Simulation summary

When La2Ga2In2O [#139] is calculated with r²SCAN, the compression modulus is 45 GPa.
We ran GGA-PBEsol on Hf2Mo [#12] and found that its compression modulus is 142 GPa.